1. C12H33F12N6NaO12Si2 (space group P-1): r2SCAN+rVV10 Si 3p orbital occupancy per atom 0.6, VBM-referenced center of mass of the occupied Si 3p partial DOS -5.90 eV, C 2p orbital occupancy per atom 2.3, VBM-referenced center of mass of the occupied C 2p partial DOS -5.45 eV, O 2p orbital occupancy per atom 4.7, VBM-referenced center of mass of the occupied O 2p partial DOS -3.15 eV
2. MgW2Rh9 (space group P4/mmm): r2SCAN K_0 253 GPa
3. SrAg2HfF8 (space group Pmmm): HSE06 calculated band gap 4.46 eV
4. Li4FeW2SbO12 (space group P1): r2SCAN+U average QTAIM charge of Li 0.90 e, average QTAIM charge of Fe 1.98 e, average QTAIM charge of W 3.24 e, average QTAIM charge of Sb 3.14 e, average QTAIM charge of O -1.27 e
5. Sr2MgPt7P3 (space group I-4m2): r2SCAN worst-axis ρ_0λ 105 ×10⁻¹⁶ Ω m²
6. V2SiO7 (space group P63/m): r2SCAN mean Bader atomic volume of vanadium 7.7 Å^3, mean Bader atomic volume of silicon 2.5 Å^3, mean Bader atomic volume of oxygen 15.9 Å^3
7. CsAgCu2Cl4 (space group I222): r2SCAN+rVV10 electric field gradient V_zz at Cu -8.09 ×10²¹ V/m², Cu quadrupolar asymmetry parameter η_Q 0.11, size of the Cu NMR quadrupolar coupling C_Q 43.1 MHz, maximum copper nuclear quadrupole resonance (NQR) frequency 21.6 MHz, electric field gradient V_zz at Cl -7.94 ×10²¹ V/m², Cl quadrupolar asymmetry parameter η_Q 0.96
8. Sr4ScTi3O12 (space group Im-3m): r2SCAN shortest Ti–O bond length 1.90 Å, shortest Sc–O bond length 2.05 Å, shortest Sr–O bond length 2.80 Å
9. WTe2I (space group Pmmn): r2SCAN+rVV10 W 5d orbital occupancy per atom 5.1, DOS-weighted average of E − E_F over occupied W 5d states -2.55 eV, Te 5s orbital occupancy per atom 1.8, DOS-weighted average of E − E_F over occupied Te 5s states -11.22 eV, Te 5p orbital occupancy per atom 4.1, DOS-weighted average of E − E_F over occupied Te 5p states -3.03 eV
10. CaAu4Si (space group Cmcm): r2SCAN shortest Au–Si bond length 2.43 Å, minimum Au–Au interatomic distance 2.80 Å, shortest Ca–Au bond length 2.97 Å
11. Zr2As3Se (space group P4mm): r2SCAN formation enthalpy -1.08 eV per atom
12. TlCaLaBr6 (space group P-31c): r2SCAN+rVV10 average QTAIM charge of Tl 0.73 e, average QTAIM charge of Ca 1.56 e, average QTAIM charge of La 2.02 e, average QTAIM charge of Br -0.72 e
13. C15H15NSe2 (space group P-1): r2SCAN+rVV10 Se 4p orbital occupancy per atom 3.9, VBM-referenced center of mass of the occupied Se 4p partial DOS -1.90 eV
14. PbLuCuSe3 (space group Cmcm): r2SCAN Pb 6s orbital occupancy per atom 2.0, VBM-referenced center of mass of the occupied Pb 6s partial DOS -7.88 eV, Pb 6p orbital occupancy per atom 1.5, Lu 5d orbital occupancy per atom 2.0, Lu 4f orbital occupancy per atom 14, VBM-referenced center of mass of the occupied Lu 4f partial DOS -4.94 eV
15. Bi4MnS7 (space group C2/m): r2SCAN maximum local spin magnetic moment μ_spin within a sphere 4.30 Bohr magnetons
16. Ca6Zn2Sn (space group Immm): r2SCAN partial DOS of Ca 3d states at E_F per eV and Ca atom 0.44, partial DOS of Zn 3d states at E_F per eV and Zn atom 0.004, partial DOS of Sn 5s states at E_F per eV and Sn atom 0.008, partial DOS of Sn 5p states at E_F per eV and Sn atom 0.15